- orthorhombic La$_2$Sc$_2$O$_5$ (011) surface (space group Imma), a half layer of ScO$_2$ termination above La: r²SCAN change in distance of the outermost Sc atoms from the slab midplane on relaxation -0.13 Å
- Sr2W2N5 (space group C2/m), (010) surface, ending in Sr2W2N5 over Sr2W2N5: r²SCAN surface energy σ 1.23 J/m²
- orthorhombic bismuth orthoniobate (BiNbO$_4$) (space group Pnna), neutral Nb-site vacancy, Nb-rich: r²SCAN defect formation energy 13.98 eV
- orthorhombic lead zirconium oxide (PbZrO$_3$) (space group Amm2), O-site vacancy, 4e (0.5, 0.23, 0.15): DD-RSH-CAM (remark: further charges may be stable; By its imaginary polar vibration the perfect crystal would distort at 0 K, and these numbers are for the undistorted form) transition level ε(+2/0) measured from the VBM 3.31 eV, transition level ε(+2/0) measured down from the CBM 0.88 eV, transition level ε(0/-2) measured from the VBM 3.85 eV, transition level ε(0/-2) measured down from the CBM 0.34 eV